Simulation summary

compound, space group, method, remark, result, expt.
Be4Te3S, Pm, DFT-LDA, -, electron effective mass 0.39 m₀, -
RuCu2, "Immm, No. 71", MS1, -, electronic DOS in a window of about ±0.2 eV centered on the Fermi energy 1.030 states/eV per atom; avg. Fermi velocity vF 3.656 10⁵ m/s, -
Sn2Si3Ge5, R3m, DFT-LDA, without LO-TO splitting, highest phonon wavenumber at q = 0 (without LO–TO splitting) 394 cm⁻¹, -
ordered In0.5Ga0.5As, "P3m1, No. 156", r2SCAN meta-GGA, -, lowest optical phonon frequency at Γ (imaginary shown as negative) 48.72 cm⁻¹; average lattice thermal conductivity at 300 K 18.04 W m⁻¹ K⁻¹; phonon thermal conductivity κph in the plane normal to c at 300 K 18.54 W m⁻¹ K⁻¹; lattice thermal conductivity in the c direction at 300 K 17.03 W m⁻¹ K⁻¹; direction-averaged lattice contribution to the thermal conductivity at 300 K with every element isotopically pure 18.17 W m⁻¹ K⁻¹, "In0.5Ga0.5As (alloy, F-43m): thermal conductivity = 0.05 W/(cm K) (polycrystal, lattice part, minimum of the alloy series)"